rev-vdW-DF2 gives the reaction Mo((CH3)3CN)2(N(CH3)2)2* → Mo((CH3)3CN)2(N(CH3)2)* + N(CH3)2* on Si-terminated tetragonal MoSi2(112) precovered with 1.8 (CH3)3CN per nm² (supercell area of 1.65 nm²) (remark: the barrier may be far too high, as the path may not begin at the reactant's lowest pose; the surface itself rearranges; the layer rearranges into a higher form than its reference, and a lower one may exist) a transition-state Mo–N bond length for the bond being broken of 3.13 Å, an imaginary frequency of the transition state (magnitude, rigid slab) of 89 cm⁻¹, a Bader charge on the adsorbate in the transition state (net) of -1.69 e and a ZPE(TS) − ZPE(reactant state) of -0.01 eV.